Computed values

| formula | space group | method | mean atomic volume [Å³ per atom] |
|---|---|---|---|
| In₂BiSbS₄ | P2/m | r2SCAN meta-GGA | 25 |
| BaSrZn2Ge2 | P-3m1 | MACE-MPA-0 (machine-learned potential) | 27 |
| Sr₂SiO₄ | Fddd | rigid-ion Morse (force field) | 16 |
| TiAl₅ | P6₃22 | GGA-PBEsol | 16 |